Calculated properties

## (Zn, F) co-doped anatase TiO2 (1 Zn_Ti + 2 F_O in 16 f.u.), space group P-4m2, lowest-energy configuration sampled, fully relaxed at zero pressure, a ≤ b in the parent anatase frame
PBEsol on r2SCAN+rVV10 geometries results
remark: not checked against measurements
mean Born effective charge of Ti along a: 6.23 e
mean Born effective charge of Ti along b: 6.23 e
mean Born effective charge of Ti along c: 5.69 e
mean Born effective charge of Zn along a: 2.93 e
mean Born effective charge of Zn along b: 2.93 e
mean Born effective charge of Zn along c: 2.41 e